DFT results

Calculations on a neutral missing titanium atom (V_Ti) in ordered Zr0.75Ti0.25N (P-1) (32-atom host supercell, chemical potentials taken from the elemental phases) with r²SCAN yield a formation energy E_f of 2.4 eV. Calculations on a neutral Y vacancy in YPd5Te (P4/mmm) (28-atom cell, from the pure elements) with r2SCAN+SOC yield a formation energy E_f of 4.6 eV.